Computed values

Calculations on aqueous [GeCl3]⁻ (trigonal pyramidal, singlet) with B3LYP-D4/C-PCM with 12 explicit outer waters yield a mean bond length from Ge to Cl of 2.371 Å, a number of hydrogen bonds donated to the outer waters of 0.00 and a number of hydrogen bonds accepted from the outer waters of 4.